Calculated properties

Calculations on C10H16Ga2 [P21/c] with r2SCAN+rVV10 yield a calculated least direct gap of 3.59 eV.

With r2SCAN, we obtain for TlHg₂InF₈ [P1̄, triclinic] a calculated least direct gap of 2.58 eV and a calculated band gap with spin-orbit coupling of 2.01 eV.

Calculations on Y₃Ag₃TiS₈ [R3̄m, rhombohedral] with HSE06 yield a calculated least direct gap of 1.84 eV and a calculated band gap with spin-orbit coupling of 1.71 eV.

With HSE06, we obtain for NaDySeS [R3m] (remark: 4f levels left out) a calculated least direct gap of 3.74 eV.